Computed values

When CaNiCuGe2 (I-4m2) is calculated with DFT-r2SCAN, the formation energy from the elements is -0.47 eV per atom.
We ran DFT-r2SCAN on MoPd6Pt (Amm2) and found that its formation energy from the elements is -0.06 eV per atom.
We ran DFT-r2SCAN on Ti2TaNb3 (P-1) and found that its formation energy from the elements is 0.04 eV per atom.
We ran DFT-r2SCAN on Mn2NiRh9 (P4/mmm) and found that its formation energy from the elements is -0.13 eV per atom.
When NiPdAuIn (F-43m) is calculated with DFT-r2SCAN, the formation energy from the elements is -0.22 eV per atom.
When K3NpSn2Se6 (C2/m) is calculated with r²SCAN+rVV10, the formation energy from the elements is -1.18 eV per atom.
We ran r²SCAN+rVV10 on Ac3N2Cl3 (Cmcm) and found that its formation energy from the elements is -2.24 eV per atom.
When Au2InBi (Pm) is calculated with DFT-r2SCAN, the formation energy from the elements is -0.11 eV per atom.
We ran DFT-r2SCAN on NaNp2F8 (C2/m) and found that its formation energy from the elements is -3.92 eV per atom.
We ran DFT-r2SCAN on Mg3Pd5Ag (P63/mcm) and found that its formation energy from the elements is -0.51 eV per atom.
We ran DFT-r2SCAN on Y3Ru2Zn9 (Immm) and found that its formation energy from the elements is -0.35 eV per atom.
When CrPtGa (Cm) is calculated with DFT-r2SCAN, the formation energy from the elements is -0.45 eV per atom.
When Sr2Ag4SnBi3 (P-4m2) is calculated with r²SCAN+rVV10, the formation energy from the elements is -0.37 eV per atom.
We ran DFT-r2SCAN on Ta3ZnC2 (P6_3/mmc) and found that its formation energy from the elements is -0.52 eV per atom.
When Hf2TiPt9 (P4/mmm) is calculated with DFT-r2SCAN, the formation energy from the elements is -1.06 eV per atom.
We ran DFT-r2SCAN on CaYSi2 (Cmcm) and found that its formation energy from the elements is -0.72 eV per atom.
When K3Zn4F12 (Im-3m) is calculated with DFT-r2SCAN, the formation energy from the elements is -2.66 eV per atom.
When Gd4IrCd (F-43m) is calculated with DFT-r2SCAN, the formation energy from the elements is -0.51 eV per atom.
When BaMg3Pt2 (C2/m) is calculated with DFT-r2SCAN, the formation energy from the elements is -0.72 eV per atom.
We ran DFT-r2SCAN on Ca5ScIn6 (Immm) and found that its formation energy from the elements is -0.56 eV per atom.
We ran DFT-r2SCAN on Li2ThAs2 (P-3m1) and found that its formation energy from the elements is -1.21 eV per atom.
We ran DFT-r2SCAN on SrMg (C2/m) and found that its formation energy from the elements is -0.02 eV per atom.
When La6Au2C (P2_1/c) is calculated with DFT-r2SCAN, the formation energy from the elements is -0.49 eV per atom.
When CaYSb (I4/mmm) is calculated with r²SCAN+rVV10, the formation energy from the elements is -0.96 eV per atom.
When K2Ac2IrO7 (R-3c) is calculated with DFT-r2SCAN, the formation energy from the elements is -2.33 eV per atom.
When Pd6Al2Ge (P4_2/mnm) is calculated with DFT-r2SCAN, the formation energy from the elements is -0.64 eV per atom.
When K3ScU2S6 (C2/m) is calculated with r²SCAN+rVV10, the formation energy from the elements is -1.85 eV per atom.
When Mg3CrRh4 (P4/mmm) is calculated with DFT-r2SCAN, the formation energy from the elements is -0.41 eV per atom.
When Ti11Co4Pd9 (Cmmm) is calculated with DFT-r2SCAN, the formation energy from the elements is -0.49 eV per atom.
We ran DFT-r2SCAN on Y5Cu4Zn (P4/mmm) and found that its formation energy from the elements is -0.25 eV per atom.
We ran DFT-r2SCAN on Y3AlN (Cmcm) and found that its formation energy from the elements is -0.96 eV per atom.
When YAu3F12 (R-3c) is calculated with DFT-r2SCAN, the formation energy from the elements is -2.00 eV per atom.